## Zr2P2ClBr, Ge_P (site 1 of 2) in a sheet, doped with 25% germanium, biaxially strained in-plane by -2%
PBEsol results
out-of-plane distance between the outermost atoms: 7.886 Å
average distance from the impurity site to the 7 nearest atoms: 2.657 Å
relative variation of the area per atom: 0.000 %

## intermetallic LiCd, (111) thin film, about 8 Å thick, with zinc in place of the outermost cadmium
PBEsol results
remark: doubtful
out-of-plane distance between the outermost atoms: 6.753 Å
nearest-neighbour distance from a substitution site to the rest of the slab: 2.737 Å